DFT results

| crystal | case | theory | remark | result |
|---|---|---|---|---|
| amorphous InGaZnO4 of low density (5.53 g/cm³) | metal with the most spin at an O vacancy (charge +1) | HSE06 on r2SCAN geometries | not checked against measurements; a learned potential made the glass; this method's Ga and In couplings were 30 to 70% too small in two measured radicals; the isotropic part lacks core polarization; such forms are almost never the stable ones; some sites may ionize in a larger cell | isotropic ⁶⁹Ga hyperfine coupling (mean over 15 sites where that is Ga) 1525 MHz; isotropic ⁶⁹Ga hyperfine coupling (lowest of 15 sites where that is Ga) 836 MHz; isotropic ⁶⁹Ga hyperfine coupling (highest of 15 sites where that is Ga) 2908 MHz; scatter (1σ) of the isotropic ⁶⁹Ga hyperfine coupling (over 15 sites where that is Ga) 568 MHz |
| amorphous Ga2O3 | Ga atom (neighbours O at 1.84, 1.85 and 1.87 Å; nearest metal Ga at 2.73 Å; 1.8 Å from the defect) with the most spin in its sphere at an O vacancy holding one H (charge 0; as H on metal; the missing O was bonded to 3 Ga; nearest metals Ga at 1.7 Å, Ga at 1.8 Å, Ga at 1.9 Å, Ga at 3.3 Å and Ga at 3.3 Å) | LAK on r2SCAN geometries | not checked against measurements; a learned potential made the glass; the isotropic part lacks core polarization; this form is never the stable one in HSE06 | A_iso(⁶⁹Ga) 2960 MHz; ⁶⁹Ga principal HFCC (smallest in magnitude) 2876 MHz; intermediate-magnitude principal value of the ⁶⁹Ga hyperfine tensor 2878 MHz; ⁶⁹Ga hyperfine coupling Azz (largest-magnitude principal value) 3126 MHz |